GGA-PBE gives intermetallic In3Sn (Fm-3m, cubic) (remark: doubtful: the cell and its end members may not have kept one structure) a ΔE_mix vs. Im-3m In and Im-3m Sn of -18.52 meV atom⁻¹.